Computed values

When the (120) surface of Fe4Ir [I4/m] is calculated with r²SCAN, the surface energy σ is 2.70 J m-2.
When the (100) surface of MnFeCo2 [P4/mmm] is calculated with r²SCAN, the surface energy σ is 2.61 J m-2.
We ran r2SCAN+rVV10 on the (102) surface of LaCuSb2 [P4/nmm] and found that its surface energy σ is 0.93 J m-2.
We ran r²SCAN on the (0001) surface of AlTi3N2 MAX phase and found that its surface energy σ is 2.44 J m-2.
We ran r²SCAN on the (021) surface of Pr2Pt3 [Cmce] and found that its surface energy σ is 1.25 J m-2.
When the (111) surface of NaAg7Cr8Hf8S32 [Fmm2] is calculated with r²SCAN (remark: perhaps lowered by a distortion), the surface energy σ is 0.78 J m-2.
When the (100) surface of HgAl2Te4 [I-4] is calculated with r2SCAN+rVV10, the surface energy σ is 0.50 J m-2.
When the (110) surface of Y4C5 [Pbam] is calculated with r²SCAN, the surface energy σ is 1.15 J m-2.
We ran r²SCAN on the (10-11) surface of Co4AlSi3 [R3] and found that its surface energy σ is 2.09 J m-2.
When the (231) surface of NbReSi [Ima2] is calculated with r²SCAN, the surface energy σ is 2.26 J m-2.
When the (130) surface of V3CP [Cmcm] is calculated with r²SCAN, the surface energy σ is 1.51 J m-2.
When the (023) surface of Fe3Al2Si4 [Cmcm] (non-spin-polarized) is calculated with r²SCAN, the surface energy σ is 2.10 J m-2.
We ran r2SCAN+rVV10 on the (0001) surface of BiInSe3 [R3m] and found that its surface energy σ is 0.16 J m-2.
We ran r²SCAN on the (112) surface of BaLaCuO2(BO3) [P4bm] (remark: may be polar) and found that its surface energy σ is 1.04 J m-2.
We ran r²SCAN on the (110) surface of Mg2HgS3 [Cmc21] and found that its surface energy σ is 0.43 J m-2.
We ran PBEsol on the (101) surface of TaFeGe [Pnma] (non-spin-polarized) and found that its surface energy σ is 2.36 J m-2.